ordered Hf<sub>0.5</sub>Ti<sub>0.5</sub>NbO<sub>4</sub> (Cm, no. 8) by DFT-PBEsol → average distance from Nb to its 5 nearest neighbors 2.002 angstrom